DFT results

adlayer of Cp on Al-terminated NiAl(100), A = 1.49 nm²; r²SCAN+rVV10//rev-vdW-DF2 (remark: not checked against measurements); mean formation energy per adsorbate (0.7 per nm², against CH4(g) and H2(g)): 4.28 eV; mean formation energy per adsorbate (1.3 per nm², against CH4(g) and H2(g)): 4.35 eV; mean formation energy per adsorbate (2.0 per nm², against CH4(g) and H2(g)): 4.39 eV; mean formation energy per adsorbate (2.7 per nm², against CH4(g) and H2(g)): 4.41 eV; mean formation energy per adsorbate (3.3 per nm², against CH4(g) and H2(g)): 4.83 eV; mean formation energy per adsorbate (4.0 per nm², against CH4(g) and H2(g)): 5.19 eV
layered hexagonal (held flat) AlN with Mg on 8.33% of the cation sites and Si on 8.33% of the cation sites, clamped to the wurtzite phase's (0001) plane at -3% biaxial strain, one quasi-random Al40Mg4Si4N48 cell; DFT-LDA (remark: not checked against measurements); energy relative to the wurtzite film: 644.5 meV per formula unit
Si0.5Ge0.5(100)-(2×1) with one H per dimer atom plus 6.5 additional O per nm², recoil ejection of SiO from the surface, outward-normal kick to the whole SiO group incl. shared ligands, 1 Si-Ge, 2 Si-O and 1 O-Si bonds to the surface, Si 2.45 Å below the highest atom, 1.22 nm² cell, 0 K; r²SCAN+rVV10 on r²SCAN geometries (remark: not checked against measurements); frozen-atom removal energy (to take neutral SiO far away with every atom frozen): 12.65 eV
Cu(100) (clean surface), Br atom (bonded to 4 Cu of the surface) of reacted HBr (split into Br (on Cu) and H (on Cu)), at a coverage of 0.99/nm²; r²SCAN on r²SCAN+rVV10 geometries (remark: other products may be lower); Bader charge of Br (ground state): -0.47 e; Bader charge of Br (with the core hole, counting its charge): 0.00 e; adsorbate's gain of Bader electrons with the core hole (which overstates the charge transfer): 0.53